amorphous In-Ga-O with In:Ga = 1:5, O atom (bonded to 1 In and 3 Ga; to 1 In and 2 Ga without the defect; 2.70 Å from the defect) at an O vacancy with two H 3.9 and 4.1 Å away (charge 0; as two H on metals; the missing O was bonded to 3 Ga; the metals nearest to the vacant site are Ga at 2.1 Å, Ga at 2.1 Å, Ga at 2.8 Å, Ga at 2.9 Å and Ga at 2.9 Å) | r²SCAN (remark: such values missed their lab check; a learned potential made the glass; includes a lasting rearrangement of the glass) | quadrupole coupling C_Q of ¹⁷O 2.13 MHz | field-gradient asymmetry η 0.70
amorphous In-Ga-O with In:Ga = 3:1, O atom (bonded to 2 In and 1 Ga; to 3 In and 1 Ga without the defect; 2.55 Å from the defect) at interstitial H (charge -1; as H on metal; nearest metals In at 1.8 Å, In at 2.0 Å, Ga at 2.9 Å, In at 3.1 Å and In at 3.3 Å) | LAK on r2SCAN geometries (remark: such values missed their lab check; a learned potential made the glass; usually not the lowest form at this charge) | quadrupole coupling C_Q of ¹⁷O -2.75 MHz
amorphous InGaZnO_x (In/Ga/Zn molar ratio 3/2/1), O atom (bonded to 1 In, 1 Ga and 1 Zn at 1.88 to 2.11 Å), quenched sample no. 3, free of defects | r²SCAN (remark: such values missed their lab check; a learned potential made the glass) | quadrupole coupling C_Q of ¹⁷O 2.64 MHz | field-gradient asymmetry η 0.85
amorphous Ga-Zn-O with Ga:Zn = 2:1, O atom (bonded to 2 Ga and 1 Zn at 1.86 to 2.09 Å), quenched sample no. 8, free of defects | r²SCAN (remark: such values missed their lab check; a learned potential made the glass) | quadrupole coupling C_Q of ¹⁷O 5.63 MHz | field-gradient asymmetry η 0.79
amorphous InGaZnO4 of low density (5.53 g/cm³), O atom (bonded to 1 In, 1 Ga and 2 Zn; 3.72 Å from the defect) at an O vacancy holding one H (charge -1; as H on metal; the missing O was bonded to 1 Ga and 2 Zn; nearest metals Zn at 1.2 Å, Zn at 1.8 Å, Ga at 1.9 Å, Zn at 3.3 Å and Ga at 3.8 Å) | r²SCAN (remark: such values missed their lab check; a learned potential made the glass; it may ionize in a larger cell; metals trap two of the electrons, and in HSE06 such forms are almost never as stable as charge +1) | quadrupole coupling C_Q of ¹⁷O -3.05 MHz | field-gradient asymmetry η 0.61
amorphous In-Zn-O with In:Zn = 5:1, O atom (bonded to 4 In; 2.78 Å from the defect) at an O vacancy holding two H (charge 0; as two H on metals; the missing O was bonded to 2 In and 1 Zn; nearest metals Zn at 1.9 Å, In at 2.2 Å, In at 2.4 Å, Zn at 3.2 Å and In at 3.4 Å) | r²SCAN (remark: such values missed their lab check; a learned potential made the glass; the structure isn't a minimum in HSE06) | quadrupole coupling C_Q of ¹⁷O 1.74 MHz | field-gradient asymmetry η 0.19
amorphous InGaZnO_x (In/Ga/Zn molar ratio 1/3/6), O atom (bonded to 1 Ga and 2 Zn; to 1 Ga and 3 Zn without the defect; 3.25 Å from the defect) at two interstitial H from a split H2 (charge 0; as one H on metal and a hydroxyl; the metals nearest to either H are Zn at 1.7 Å, Zn at 1.8 Å, Ga at 2.3 Å, Zn at 2.5 Å and In at 2.7 Å) | r²SCAN (remark: such values missed their lab check; a learned potential made the glass) | quadrupole coupling C_Q of ¹⁷O 4.51 MHz | field-gradient asymmetry η 0.79
amorphous In-Zn-O with In:Zn = 1:3, O atom (bonded to 4 Zn at 1.91 to 2.02 Å), quenched sample no. 5, free of defects | r²SCAN (remark: such values missed their lab check; a learned potential made the glass) | quadrupole coupling C_Q of ¹⁷O -1.77 MHz | field-gradient asymmetry η 0.84